Calculated properties

| Crystal | Functional | Remark | Result |
|---|---|---|---|
| the reaction TaH* → Ta* + H* on N-terminated ε-TaN(10-11) | harmonic transition-state theory on rev-vdW-DF2 | this method missed its lab check on barriers | log10 of the forward rate constant in s⁻¹ at 200 °C 6.6; log10 of the forward rate constant in s⁻¹ at 300 °C 7.8; log10 of the forward rate constant in s⁻¹ at 400 °C 8.6; base-10 logarithm of the per-site reverse rate constant in s⁻¹ at 300 °C and unit coverages 9.2 |
| gas-phase dissociative ionization e⁻ + Co(NMe2) → Co + NMe2⁺ + 2 e⁻ | B2GP-PLYP-D3(BJ)//ωB97X-D3(BJ) | not checked against measurements; a ground state's spin is unsure; the ion is taken intact, though it has a lower isomer | Eth (thermochemical, 0 K) 10.65 eV |